| Crystal | Symmetry | System | Functional | Remark | Result |
|---|---|---|---|---|---|
| AuPt₅Ca₆ | Immm | - | LDA | - | density of states within about 0.4 eV of the Fermi energy 0.235 states/eV per atom |
| Al₆Fe | Cmcm | Ta-on-Al substitution (site 2 of 3), substitution level 1/24 | AM05 | - | density of states within about 0.4 eV of the Fermi energy 0.364 states/eV per atom |
| gamma-Ti₃O₅ | C2/c | P-on-O substitution (site 1 of 3), substitution level 1/20 | GFN1-xTB (tight binding) | - | density of states within about 0.4 eV of the Fermi energy 1.343 states/eV per atom |
| NiTi₂ | Fd3̄m | vanadium-on-Ti substitution (6-fold site), substitution level 1/16 | SOGGA11 | - | density of states within about 0.4 eV of the Fermi energy 1.567 states/eV per atom |
| Zr2Nb2C3 | R-3m | neutral Nb-on-Zr antisite, 28-atom cell | r²SCAN | - | density of states within about 0.4 eV of the Fermi energy 0.494 states/eV per atom |
| Sn₃CuAu₄ | P6̄m2 | Ni-on-Cu substitution, substitution level 1/4 | GGA-PBEsol | - | density of states within about 0.4 eV of the Fermi energy 0.459 states/eV per atom |
| W₃TaSSe₇ | Cm | - | GFN1-xTB (tight binding) | doubtful: the cell's symmetry or starting geometry may have kept it from a lower structure | density of states within about 0.4 eV of the Fermi energy 0.349 states/eV per atom |
| Mn₃TeO₈ | P2 | neutral Mn-site vacancy (site 3 of 3), 24-site supercell | GGA-PBEsol | - | density of states within about 0.4 eV of the Fermi energy 0.249 states/eV per atom; near-EF spin polarization 41.79 %; total magnetic moment per cell 14.9 μ_B; maximum atom-resolved spin moment 2.574 μ_B |
| ordered W₀.₅Mo₀.₅Ru₃ | P3̄m1 | - | r2SCAN+SOC | - | density of states within about 0.4 eV of the Fermi energy 0.953 states/eV per atom |
| ZrLa₃Sb₅ | P6₃/mcm | neutral La-site vacancy, 36-site supercell | HSE06 | - | density of states within about 0.4 eV of the Fermi energy 0.354 states/eV per atom |
| Cu₄La₃P₄ | Immm | neutral O in an interstitial position, 33-site supercell | HISS | - | density of states within about 0.4 eV of the Fermi energy 0.227 states/eV per atom |
| Sc6ZrS8 | Fm-3m | Se substituting for S (6-fold site), 1 in 32 | r2SCAN+D3(BJ)+SOC | - | density of states within about 0.4 eV of the Fermi energy 0.502 states/eV per atom |